Relaxed structures from a DFT study of Ni on Ga's site at the P core of the 30° Shockley partial in GaP (F-43m)

They can include metastable forms and reference structures, such as a clean host or a free molecule. Learned potentials proposed many of the starting structures, and made any amorphous part.

The defect in the dipole's cell (Ga287NiP288, net moment 1 μB), relaxed in r2SCAN:
576
Lattice="20.6184 -18.908 0.9328 19.5518 18.908 -0.8187 0 0 15.4207" pbc="T T T"
P 12.016 9.041 -0.342
Ga 27.622 9.85 -0.279
P 16.531 5.894 -0.173
Ga 25.436 6.685 -0.193
P 18.741 9.034 -0.156
P 25.414 9.038 -0.2
Ga 14.26 9.82 -0.225
Ga 20.97 9.819 -0.151
P 14.287 12.189 -0.203
P 21.066 2.743 -0.062
Ga 16.589 3.536 -0.108
Ga 23.279 3.536 -0.086
P 23.221 5.892 -0.141
Ga 18.762 6.675 -0.142
P 20.976 12.178 -0.118
Ga 16.531 12.968 -0.13
Ga 23.2 12.967 -0.149
P 23.232 15.323 -0.073
P 16.595 15.332 -0.05
Ga 18.841 16.131 -0.022
P 12.456 -0.451 0.147
Ga 14.605 0.388 0.054
Ga 21.174 0.385 0.051
Ga 25.826 -2.749 0.238
P 10.239 -3.665 0.341
Ga 12.422 -2.821 0.259
P 28.168 -6.675 0.392
Ga 10.303 -5.973 0.421
P 30.425 -3.455 0.397
Ga 30.407 -5.848 0.485
P 8.075 -6.724 0.564
Ga 5.903 -2.802 0.651
Ga 32.695 -2.718 0.817
P 5.907 -0.417 0.836
Ga 3.767 0.419 0.931
P 39.637 -0.406 1.053
Ga 37.437 0.399 1.106
P 32.879 -0.363 1.205
P 4.06 2.771 1.157
Ga 6.333 3.536 1.224
P 6.385 5.902 1.322
Ga 33.177 3.62 1.432
P 33.203 5.962 1.468
Ga 8.64 6.655 1.502
P 10.983 2.695 1.629
P 30.963 2.898 1.618
Ga 28.755 6.742 1.61
P 28.743 9.083 1.627
Ga 10.894 9.851 1.561
P 9.197 -0.592 1.659
Ga 13.207 3.525 1.735
P 13.161 5.89 1.661
P 26.558 5.909 1.726
Ga 15.398 6.675 1.739
P 15.386 9.039 1.716
Ga 24.302 9.82 1.736
P 17.719 2.745 1.843
P 24.401 2.749 1.846
Ga 26.604 3.552 1.783
P 19.882 5.889 1.795
Ga 22.105 6.675 1.786
P 22.08 9.032 1.774
Ga 17.623 9.82 1.768
P 17.64 12.183 1.8
P 24.299 12.174 1.765
Ga 19.873 12.97 1.818
P 28.903 -0.393 1.925
Ga 24.528 0.392 1.949
Ga 19.942 3.53 1.854
P 19.925 15.332 1.898
Ga 22.158 16.129 1.878
P 15.643 -0.401 2.033
P 22.321 -0.404 1.98
Ga 11.292 0.366 2.002
Ga 17.853 0.389 1.994
P 18.013 -16.142 2.112
Ga 20.24 -15.344 2.084
P 20.231 -3.543 2.107
Ga 15.754 -2.761 2.123
Ga 22.453 -2.761 2.113
P 20.298 -12.983 2.16
Ga 15.869 -12.174 2.214
Ga 22.531 -12.198 2.174
P 15.869 -9.822 2.237
P 22.551 -9.835 2.202
Ga 24.787 -9.055 2.248
Ga 18.089 -9.041 2.199
P 18.066 -6.684 2.182
P 24.779 -6.69 2.222
Ga 20.288 -5.902 2.171
P 13.546 -3.56 2.201
P 26.975 -3.536 2.206
Ga 30.962 0.634 2.168
Ga 13.603 -5.914 2.254
Ga 27.015 -5.902 2.293
Ga 9.198 -2.89 2.285
Ga 29.211 -2.727 2.255
P 29.28 -9.869 2.395
Ga 11.412 -9.047 2.354
P 11.39 -6.697 2.368
P 31.534 -6.673 2.446
Ga 6.964 -5.947 2.504
Ga 33.787 -5.919 2.648
P 6.975 -3.6 2.564
Ga 7.213 0.384 2.646
P 33.841 -3.553 2.726
Ga 36.11 -2.782 2.82
P 2.73 -0.408 2.862
Ga 0.535 0.402 2.913
P 36.337 -0.419 3.019
Ga 34.156 0.379 3.1
P 7.495 2.71 3.144
P 34.256 2.761 3.314
Ga 32.097 6.736 3.413
Ga 9.776 3.439 3.481
Ga 29.871 3.708 3.549
P 9.774 5.832 3.463
P 29.859 6.025 3.537
P 12.015 9.04 3.515
Ga 12.011 6.658 3.564
Ga 14.258 9.823 3.632
Ga 27.633 9.843 3.575
P 14.347 2.739 3.705
P 27.72 2.765 3.705
P 16.526 5.888 3.683
P 23.227 5.893 3.712
Ga 18.758 6.672 3.715
Ga 25.442 6.69 3.66
P 18.741 9.033 3.699
P 25.417 9.044 3.654
Ga 20.97 9.82 3.705
P 14.28 12.194 3.656
P 20.982 12.182 3.736
Ga 16.525 12.968 3.73
Ga 23.209 12.971 3.708
P 21.072 2.744 3.791
Ga 16.582 3.527 3.751
Ga 23.283 3.535 3.768
P 16.579 15.331 3.817
P 23.257 15.335 3.783
Ga 18.822 16.128 3.839
P 19.002 -0.402 3.914
P 25.604 -0.406 3.915
Ga 14.469 0.386 3.935
Ga 21.207 0.388 3.899
Ga 27.789 0.39 3.851
P 21.333 -16.138 4.007
Ga 23.575 -15.343 4.022
P 16.893 -3.547 4.046
Ga 19.106 -2.76 4.024
P 12.231 -0.421 4.044
Ga 16.916 -15.341 4.057
P 16.965 -12.98 4.126
P 23.642 -12.981 4.106
Ga 19.189 -12.192 4.096
P 19.201 -9.831 4.123
Ga 21.429 -9.048 4.125
P 21.411 -6.688 4.107
Ga 16.949 -5.904 4.11
Ga 23.642 -5.91 4.135
P 23.587 -3.55 4.064
Ga 12.432 -2.778 4.129
Ga 25.815 -2.759 4.1
Ga 25.886 -12.204 4.172
P 12.543 -9.832 4.249
P 25.916 -9.835 4.19
Ga 14.758 -9.045 4.175
P 14.736 -6.694 4.164
P 28.171 -6.672 4.247
P 30.439 -3.457 4.249
Ga 28.16 -9.053 4.296
Ga 10.263 -5.896 4.302
Ga 30.412 -5.849 4.339
P 10.217 -3.513 4.314
P 8.062 -6.716 4.422
Ga 5.94 -2.793 4.535
P 6.178 -0.423 4.645
Ga 32.726 -2.749 4.655
Ga 3.939 0.393 4.755
Ga 30.985 0.632 4.796
P 39.579 -0.409 4.929
P 33.04 -0.412 5.031
Ga 37.385 0.402 4.991
P 4.089 2.759 5.002
Ga 6.348 3.529 5.065
P 6.394 5.898 5.168
Ga 33.194 3.619 5.262
P 33.208 5.962 5.32
P 30.989 2.881 5.423
Ga 8.644 6.657 5.352
Ga 10.895 9.854 5.416
P 10.94 2.667 5.509
P 13.149 5.872 5.521
Ga 28.751 6.744 5.49
P 28.743 9.083 5.492
Ga 13.189 3.5 5.601
Ga 26.597 3.554 5.622
P 19.884 5.889 5.649
P 26.553 5.911 5.583
Ga 15.39 6.665 5.595
Ga 22.106 6.673 5.639
P 15.382 9.031 5.57
P 22.078 9.029 5.629
Ga 17.621 9.814 5.623
Ga 24.3 9.812 5.593
P 24.292 12.166 5.626
P 17.726 2.746 5.696
P 24.396 2.748 5.703
Ga 19.946 3.531 5.707
P 17.641 12.178 5.653
Ga 19.874 12.967 5.671
P 19.927 15.33 5.746
Ga 22.158 16.134 5.727
P 15.671 -0.407 5.834
P 29.052 -0.35 5.75
Ga 17.872 0.39 5.817
Ga 24.505 0.391 5.831
Ga 20.23 -15.34 5.944
P 22.304 -0.405 5.853
P 18 -16.139 5.973
P 20.293 -12.98 6.017
Ga 22.526 -12.19 6.032
P 18.066 -6.684 6.041
Ga 20.288 -5.903 6.029
P 13.577 -3.568 6.033
P 20.228 -3.544 5.967
Ga 15.777 -2.766 5.968
Ga 22.449 -2.763 5.972
Ga 11.174 0.355 6.049
Ga 15.873 -12.174 6.068
P 15.87 -9.822 6.095
P 22.551 -9.828 6.058
Ga 18.09 -9.041 6.056
Ga 24.789 -9.049 6.105
P 24.785 -6.683 6.078
Ga 13.617 -5.925 6.094
Ga 27.023 -5.892 6.148
P 26.993 -3.522 6.058
Ga 29.232 -2.695 6.099
P 29.281 -9.868 6.248
Ga 11.421 -9.075 6.184
P 11.409 -6.733 6.175
P 31.532 -6.67 6.304
Ga 6.956 -5.969 6.377
Ga 9.161 -2.893 6.362
Ga 33.783 -5.913 6.512
P 6.95 -3.624 6.458
P 33.829 -3.544 6.603
Ga 36.095 -2.768 6.687
P 2.762 -0.402 6.656
Ga 0.562 0.402 6.723
Ga 7.083 0.401 6.693
P 36.26 -0.4 6.909
Ga 34.056 0.436 7.018
P 7.461 2.734 7.016
P 9.156 -0.604 7.066
P 34.236 2.794 7.181
P 9.765 5.842 7.32
Ga 32.092 6.731 7.269
Ga 9.756 3.456 7.354
Ga 29.884 3.601 7.386
P 29.874 5.954 7.386
Ga 12.008 6.66 7.42
P 12.016 9.041 7.369
Ga 27.623 9.835 7.434
P 16.531 5.894 7.538
Ga 25.435 6.68 7.518
P 25.411 9.033 7.512
Ga 14.26 9.82 7.486
P 14.287 12.189 7.508
P 14.37 2.737 7.559
P 21.066 2.742 7.649
P 27.706 2.778 7.553
Ga 16.592 3.537 7.603
Ga 23.279 3.534 7.625
P 23.22 5.89 7.57
Ga 18.762 6.674 7.57
P 18.74 9.033 7.555
Ga 20.968 9.817 7.562
P 20.972 12.176 7.593
Ga 16.532 12.968 7.582
Ga 23.196 12.96 7.569
P 23.218 15.319 7.642
P 25.671 -0.393 7.75
Ga 27.88 0.432 7.65
P 16.597 15.332 7.663
Ga 18.844 16.131 7.694
P 18.963 -0.4 7.779
Ga 14.621 0.39 7.768
Ga 21.175 0.385 7.763
P 21.342 -16.139 7.854
Ga 16.91 -15.338 7.919
Ga 23.584 -15.345 7.867
P 16.886 -3.544 7.91
P 23.596 -3.543 7.917
Ga 19.099 -2.758 7.882
Ga 25.825 -2.75 7.948
P 12.468 -0.448 7.858
P 16.963 -12.978 7.984
P 23.645 -12.983 7.953
Ga 19.188 -12.191 7.954
Ga 25.891 -12.213 8.022
P 19.202 -9.83 7.98
P 25.917 -9.841 8.043
Ga 14.75 -9.046 8.032
Ga 21.43 -9.046 7.982
P 14.727 -6.692 8.023
P 21.416 -6.685 7.963
Ga 16.942 -5.903 7.968
Ga 23.647 -5.905 7.99
Ga 12.495 -2.818 7.981
P 12.53 -9.828 8.11
P 28.168 -6.674 8.103
Ga 10.323 -6.062 8.148
P 10.35 -3.751 8.145
P 30.425 -3.455 8.107
Ga 28.159 -9.056 8.151
Ga 30.407 -5.847 8.196
P 8.073 -6.736 8.28
Ga 5.876 -2.796 8.411
Ga 32.695 -2.718 8.527
P 5.911 -0.417 8.544
Ga 3.764 0.419 8.644
P 39.637 -0.406 8.767
Ga 37.436 0.399 8.818
P 32.88 -0.363 8.916
P 4.061 2.77 8.867
Ga 6.333 3.535 8.937
P 6.385 5.9 9.033
Ga 33.178 3.62 9.144
P 33.203 5.962 9.181
Ga 8.64 6.654 9.215
P 9.216 -0.629 9.331
P 10.981 2.686 9.341
P 30.963 2.898 9.329
Ga 28.755 6.739 9.322
P 28.745 9.079 9.342
Ga 10.894 9.851 9.272
Ga 13.206 3.521 9.448
P 13.159 5.886 9.372
P 26.557 5.907 9.438
P 15.386 9.038 9.427
Ga 24.302 9.818 9.449
Ga 26.603 3.55 9.494
P 19.882 5.888 9.506
Ga 15.397 6.673 9.451
Ga 22.105 6.674 9.498
P 22.08 9.031 9.485
Ga 17.623 9.82 9.48
P 17.641 12.183 9.512
P 24.3 12.172 9.478
Ga 19.875 12.97 9.533
P 28.904 -0.393 9.637
P 17.719 2.745 9.555
P 24.401 2.748 9.557
Ga 19.941 3.53 9.565
P 19.933 15.332 9.614
Ga 22.17 16.128 9.607
P 22.321 -0.404 9.692
Ga 11.298 0.357 9.718
Ga 17.853 0.389 9.708
Ga 24.528 0.392 9.66
P 18.012 -16.141 9.823
Ga 20.24 -15.343 9.796
P 20.231 -3.543 9.82
Ga 15.773 -2.763 9.839
Ga 22.453 -2.761 9.825
P 15.644 -0.404 9.75
P 20.297 -12.982 9.872
Ga 15.869 -12.174 9.926
Ga 22.53 -12.198 9.886
P 15.868 -9.822 9.95
P 22.55 -9.834 9.913
Ga 18.089 -9.041 9.91
P 18.067 -6.684 9.895
P 24.778 -6.69 9.933
Ga 20.289 -5.902 9.882
P 13.575 -3.566 9.923
P 26.975 -3.536 9.916
Ga 30.963 0.634 9.876
Ga 24.787 -9.055 9.959
Ga 13.612 -5.923 9.961
Ga 27.015 -5.902 10.004
Ga 9.224 -2.929 10.028
Ga 29.21 -2.727 9.966
P 29.279 -9.87 10.106
Ga 11.423 -9.075 10.068
P 11.411 -6.737 10.09
P 31.534 -6.673 10.157
Ga 6.966 -5.955 10.229
P 6.989 -3.608 10.281
Ga 33.787 -5.92 10.359
P 33.841 -3.553 10.437
Ga 7.223 0.372 10.356
Ga 36.109 -2.782 10.531
P 2.735 -0.409 10.577
Ga 0.539 0.401 10.625
P 36.336 -0.419 10.73
Ga 34.156 0.38 10.811
P 7.501 2.701 10.849
P 34.256 2.762 11.026
Ga 32.098 6.734 11.13
Ga 9.779 3.432 11.199
P 9.774 5.827 11.173
P 29.859 6.025 11.25
P 12.015 9.038 11.225
Ga 29.871 3.708 11.26
Ga 12.01 6.655 11.275
Ga 14.257 9.822 11.343
Ga 27.633 9.852 11.288
P 14.342 2.731 11.417
P 27.72 2.765 11.416
P 16.524 5.885 11.394
P 23.228 5.894 11.423
Ga 18.757 6.671 11.426
Ga 25.443 6.692 11.371
P 18.742 9.033 11.41
P 25.42 9.046 11.366
Ga 20.972 9.822 11.417
P 14.28 12.193 11.367
P 20.988 12.184 11.448
Ga 16.525 12.968 11.441
Ga 23.217 12.977 11.427
P 21.072 2.745 11.502
Ga 16.577 3.523 11.463
Ga 23.283 3.536 11.479
P 16.58 15.331 11.527
P 23.293 15.338 11.502
P 19.001 -0.402 11.627
P 25.604 -0.406 11.626
Ga 14.448 0.375 11.649
Ga 21.206 0.388 11.611
Ga 27.788 0.39 11.562
Ga 18.824 16.127 11.551
P 21.335 -16.139 11.718
Ga 23.578 -15.344 11.735
Ga 19.107 -2.76 11.739
Ga 16.916 -15.341 11.769
P 16.964 -12.979 11.838
P 23.642 -12.982 11.816
Ga 19.188 -12.192 11.807
P 19.2 -9.831 11.835
Ga 21.428 -9.048 11.837
P 21.411 -6.687 11.819
Ga 16.948 -5.904 11.823
Ga 23.641 -5.91 11.846
P 16.896 -3.547 11.767
P 23.587 -3.549 11.775
Ga 12.398 -2.805 11.83
Ga 25.815 -2.759 11.811
P 12.21 -0.438 11.764
Ga 25.887 -12.206 11.884
P 25.916 -9.836 11.9
Ga 14.757 -9.043 11.889
P 14.736 -6.693 11.88
P 12.545 -9.837 11.972
Ga 28.159 -9.053 12.006
P 28.17 -6.672 11.957
Ga 10.271 -5.882 11.997
Ga 30.412 -5.85 12.049
P 30.438 -3.457 11.959
P 8.071 -6.71 12.14
P 10.196 -3.528 12.06
Ga 6.002 -2.803 12.297
Ga 32.725 -2.75 12.365
P 6.195 -0.425 12.361
Ga 3.956 0.39 12.466
Ga 30.983 0.632 12.51
P 39.58 -0.41 12.639
P 33.038 -0.412 12.741
Ga 37.386 0.402 12.701
P 4.093 2.757 12.713
Ga 6.355 3.519 12.778
P 6.396 5.891 12.877
Ga 33.194 3.62 12.975
P 33.208 5.962 13.037
P 30.989 2.881 13.134
Ga 8.645 6.655 13.062
Ga 10.894 9.853 13.126
P 10.928 2.64 13.221
P 13.144 5.862 13.231
Ga 28.751 6.749 13.201
P 28.743 9.087 13.204
Ga 13.175 3.485 13.311
Ga 26.597 3.556 13.333
P 26.554 5.912 13.294
Ga 15.386 6.66 13.305
Ga 22.109 6.679 13.349
P 15.381 9.028 13.28
P 22.087 9.038 13.34
Ga 17.62 9.813 13.333
Ga 24.309 9.831 13.304
P 24.317 12.187 13.338
P 17.725 2.746 13.406
P 24.397 2.749 13.414
Ga 19.945 3.532 13.417
P 19.886 5.891 13.359
P 17.642 12.177 13.363
Ga 19.876 12.968 13.381
Ga 22.169 16.13 13.436
P 15.662 -0.408 13.544
P 29.051 -0.35 13.461
Ga 17.864 0.389 13.527
Ga 24.505 0.392 13.542
P 19.934 15.33 13.455
P 22.304 -0.405 13.564
P 18.001 -16.139 13.683
Ga 20.231 -15.341 13.655
P 20.294 -12.98 13.728
Ga 22.527 -12.191 13.742
Ga 20.286 -5.903 13.741
P 13.556 -3.562 13.747
P 20.228 -3.544 13.681
Ga 15.757 -2.767 13.681
Ga 22.449 -2.762 13.684
Ga 15.872 -12.172 13.78
P 15.869 -9.82 13.809
P 22.551 -9.829 13.768
Ga 18.089 -9.04 13.768
Ga 24.789 -9.049 13.816
P 18.064 -6.683 13.755
P 24.785 -6.683 13.788
Ga 13.605 -5.915 13.806
P 26.993 -3.522 13.769
Ga 29.232 -2.696 13.81
Ga 11.106 0.305 13.78
Ga 11.416 -9.056 13.899
P 11.398 -6.716 13.889
Ga 27.023 -5.892 13.858
P 29.281 -9.869 13.958
P 31.532 -6.671 14.014
Ni 9.221 -2.784 13.982
Ga 6.98 -5.895 14.089
Ga 33.783 -5.914 14.222
P 7.114 -3.558 14.192
P 33.828 -3.544 14.312
Ga 36.093 -2.768 14.395
P 2.767 -0.403 14.363
Ga 0.567 0.402 14.431
Ga 7.114 0.39 14.417
P 36.259 -0.401 14.618
Ga 34.055 0.436 14.728
P 7.466 2.73 14.732
P 9.121 -0.713 14.817
P 34.237 2.793 14.892
P 9.767 5.842 15.029
Ga 32.089 6.74 14.982
Ga 9.755 3.455 15.06
Ga 29.884 3.603 15.097
P 29.874 5.956 15.096
Ga 12.008 6.659 15.129
P 14.366 2.737 15.268
P 27.707 2.779 15.263
Ga 27.879 0.432 15.361
P 18.962 -0.4 15.487
P 25.671 -0.393 15.46
P 21.344 -16.14 15.563
Ga 16.911 -15.338 15.629
Ga 23.586 -15.346 15.576
P 16.876 -3.543 15.62
P 23.597 -3.543 15.628
Ga 19.092 -2.758 15.593
P 16.963 -12.978 15.694
P 23.646 -12.983 15.663
Ga 19.188 -12.191 15.664
Ga 25.892 -12.214 15.73
P 19.203 -9.831 15.69
Ga 14.747 -9.04 15.744
Ga 21.431 -9.047 15.693
P 14.719 -6.686 15.735
P 21.416 -6.686 15.674
Ga 16.936 -5.901 15.679
Ga 23.647 -5.905 15.7
P 12.525 -9.816 15.824
P 25.917 -9.842 15.753
Ga 28.16 -9.057 15.86
